DFT results

We ran HSEsol on HgZnSeTe (space group P3m1) and found that its theoretical largest gap near E$_F$ is 0.583 eV and its theoretical energy separation between the highest filled and lowest empty states is 0.583 eV.
We ran r²SCAN on a (100) film of IrRh$_5$ (around 13 Å thick, {111} surface in the parent cubic setting, substitutional Pt on the outermost Rh sites) (remark: doubtful) and found that its density of states N(E) averaged over approximately E$_F$ ± 0.2 eV is 1.327 states/eV per atom.